Compound & Method & Result \\
\hline
P in Si(001) exposed to Sb at Δμ_Sb = −0.28 eV & our DFT code (LDA) & specific surface energy 0.733 J/m^2; chemical potential Δμ at clearing -0.909 eV; distance in Δμ to the closest phase boundary 0.63 eV \\
Si in Ge(001) (strain +1.6%, Δμ_Sb = −0.05 eV) & VASP (PBE) & specific surface energy 0.263 J/m^2; chemical potential Δμ at clearing -0.641 eV; mean surface stress τ 0.367 N/m; distance in Δμ to the closest phase boundary 0.59 eV \\